PBE predicts that a (110) slab of orthorhombic tridymite (SiO2) (#20) (13.1 Å thick film) has an average nearest-neighbor distance of 1.593 Å, a film thickness measured between the outermost atomic centers of 12.04 Å and a minimum distance between any two atoms of 1.535 Å. r2SCAN gives a (010) slab of Ta2O5 (#65) (6.5 Å thick film) an average nearest-neighbor distance of 1.927 Å, a film thickness measured between the outermost atomic centers of 4.527 Å and a minimum distance between any two atoms of 1.881 Å. PBEsol predicts that a (010) slab of WMo4 (#69) (6.7 Å thick film) has an average nearest-neighbor distance of 2.655 Å, a film thickness measured between the outermost atomic centers of 4.303 Å and a minimum distance between any two atoms of 2.648 Å. PBE gives a (111) slab of face-centered cubic Ag (9.6 Å thick film) an average nearest-neighbor distance of 2.915 Å, a film thickness measured between the outermost atomic centers of 7.132 Å and a minimum distance between any two atoms of 2.908 Å. PBEsol predicts that a (100) slab of Ni2GeSi (#31) (8.4 Å thick film) has an average nearest-neighbor distance of 2.274 Å, a film thickness measured between the outermost atomic centers of 6.822 Å and a minimum distance between any two atoms of 2.226 Å. PBEsol predicts that a (101) slab of SrCo2P2 (#139) (7.1 Å thick film) has an average nearest-neighbor distance of 2.323 Å, a film thickness measured between the outermost atomic centers of 5.992 Å and a minimum distance between any two atoms of 2.100 Å. PBEsol gives a (110) slab of MnFe (#123) (6.9 Å thick film) (remark: doubtful) an average nearest-neighbor distance of 2.318 Å, a film thickness measured between the outermost atomic centers of 5.023 Å and a minimum distance between any two atoms of 2.298 Å. PBE predicts that a (001) slab of CoCu2 (#139) (16.8 Å thick film) has an average nearest-neighbor distance of 2.493 Å, a film thickness measured between the outermost atomic centers of 14.88 Å and a minimum distance between any two atoms of 2.493 Å.